Formula & Symmetry & System & Method & Remark & Result \\
\hline
(1 0 0)-oriented tetragonal Bi$_2$Ag$_2$Ba surface & P4/nmm & 4.9 Å thick layer & r2SCAN & doubtful & D(E) averaged from about 0.2 eV below to about 0.2 eV above E$_F$ 0.262 states/eV per atom \\
(0001)-oriented hexagonal Sn$_3$Pd$_2$ surface & P6$_3$/mmc & 19.5 Å thick layer & HSE06 & - & D(E) averaged from about 0.2 eV below to about 0.2 eV above E$_F$ 0.366 states/eV per atom \\
(0 0 1)-oriented orthorhombic Al$_2$IrSc surface & Cmcm & 3.5 Å thick layer & TM & - & D(E) averaged from about 0.2 eV below to about 0.2 eV above E$_F$ 0.746 states/eV per atom \\
(10$\bar{1}$0)-oriented hexagonal CoZrC surface & P$\bar{6}$2m & 20.6 Å thick layer & HSE06 & doubtful: the cells may be in different spin or electronic states, so their differences needn't come from the stated change & D(E) averaged from about 0.2 eV below to about 0.2 eV above E$_F$ 0.152 states/eV per atom; spin polarisation near the Fermi level 54.82 %; maximum site-projected spin moment 1.839 μ_B \\
(1 1 0)-oriented tetragonal Nb$_2$Ti$_3$C$_2$N$_3$ surface & I4/mmm & 8.6 Å thick layer & r2SCAN & - & D(E) averaged from about 0.2 eV below to about 0.2 eV above E$_F$ 0.402 states/eV per atom \\
(1 0 1)-oriented tetragonal Al$_2$Ta$_2$Hf surface & P4/mbm & 10.8 Å thick layer & rMS-RPBEl & - & D(E) averaged from about 0.2 eV below to about 0.2 eV above E$_F$ 0.697 states/eV per atom \\
(0 0 1)-oriented orthorhombic Au$_3$LaSr surface & Cmcm & 6.9 Å thick layer & PBEsol & - & D(E) averaged from about 0.2 eV below to about 0.2 eV above E$_F$ 0.776 states/eV per atom \\
Ti3Ru3Ni2Al2 & Amm2 & (010) surface, 8.3 Å film & r2SCAN & - & D(E) averaged from about 0.2 eV below to about 0.2 eV above E$_F$ 0.675 states/eV per atom \\
(1 1 0)-oriented tetragonal ZnCu$_4$La$_5$ surface & P4/mmm & 7.6 Å thick layer & r²SCAN+D4 & - & D(E) averaged from about 0.2 eV below to about 0.2 eV above E$_F$ 0.965 states/eV per atom \\
NiSc$_2$As & - & (010) thin film, ~9 Å thick, indexed on the ordered crystal's axes, outermost Ni replaced by Au & HSE06 & - & D(E) averaged from about 0.2 eV below to about 0.2 eV above E$_F$ 0.274 states/eV per atom; spin polarisation near the Fermi level 25.86 %; maximum site-projected spin moment 0.222 μ_B \\
(11$\bar{2}$0)-oriented trigonal IrScBaO$_6$ surface & P312 & 8.0 Å thick layer & r²SCAN+rVV10 & - & D(E) averaged from about 0.2 eV below to about 0.2 eV above E$_F$ 0.361 states/eV per atom; spin polarisation near the Fermi level 74.26 %; maximum site-projected spin moment 1.105 μ_B \\
CuAgScY & - & (110) thin film, ~10 Å thick, outermost Y replaced by La & HSE06 & - & D(E) averaged from about 0.2 eV below to about 0.2 eV above E$_F$ 0.619 states/eV per atom \\
hexagonal GaIrSc & P$\bar{6}$2m & - & TASK & - & D(E) averaged from about 0.2 eV below to about 0.2 eV above E$_F$ 0.569 states/eV per atom \\
NpTe & Pm-3m & (110) surface, 10.4 Å film & r2SCAN & - & D(E) averaged from about 0.2 eV below to about 0.2 eV above E$_F$ 0.548 states/eV per atom; spin polarisation near the Fermi level 68.45 %; maximum site-projected spin moment 4.458 μ_B \\
(1 1 0)-oriented cubic SnAgMg surface & F$\bar{4}$3m & 13.7 Å thick layer & r2SCAN & - & D(E) averaged from about 0.2 eV below to about 0.2 eV above E$_F$ 0.477 states/eV per atom \\
(0 1 0)-oriented orthorhombic GaZn$_2$Ir$_3$ surface & Cmmm & 6.4 Å thick layer & OFR2 & - & D(E) averaged from about 0.2 eV below to about 0.2 eV above E$_F$ 0.742 states/eV per atom \\
(0 0 1)-oriented tetragonal In$_4$Rh surface & P4/mmm & 12.0 Å thick layer & r²SCAN+rVV10 & doubtful & D(E) averaged from about 0.2 eV below to about 0.2 eV above E$_F$ 0.441 states/eV per atom \\
(0 1 0)-oriented monoclinic NiPt$_2$Y$_3$ surface & P2$_1$/m & 8.7 Å thick layer & r²SCAN+rVV10 & - & D(E) averaged from about 0.2 eV below to about 0.2 eV above E$_F$ 0.623 states/eV per atom \\
AlCu$_5$ & - & (10$\bar{1}$0) thin film, ~8 Å thick ({11-20} of the parent hexagonal lattice), outermost Cu replaced by Ru & r2SCAN & - & D(E) averaged from about 0.2 eV below to about 0.2 eV above E$_F$ 0.711 states/eV per atom \\
(1 0 0)-oriented tetragonal AuY$_5$Se$_4$ surface & I4/m & 13.6 Å thick layer & HSE06 & - & D(E) averaged from about 0.2 eV below to about 0.2 eV above E$_F$ 0.424 states/eV per atom \\
(1 1 0)-oriented monoclinic Bi$_2$In$_3$Sr$_2$ surface & C2/m & 14.2 Å thick layer & PBEsol & - & D(E) averaged from about 0.2 eV below to about 0.2 eV above E$_F$ 0.404 states/eV per atom \\
Au5Cu2 & C2/c & (001) surface, 10.8 Å film & HSE06 & doubtful: the cells may differ in a second way, such as a distortion that only some of them made, so their differences needn't come from the stated change & D(E) averaged from about 0.2 eV below to about 0.2 eV above E$_F$ 0.208 states/eV per atom \\
(0 1 0)-oriented monoclinic FeSc$_2$Si$_2$ surface & C2/m & 3.9 Å thick layer & HISS & - & D(E) averaged from about 0.2 eV below to about 0.2 eV above E$_F$ 0.515 states/eV per atom \\
Nb2Co & I4/mcm & (101) surface, 7.7 Å film & HISS+SOC & - & D(E) averaged from about 0.2 eV below to about 0.2 eV above E$_F$ 0.658 states/eV per atom \\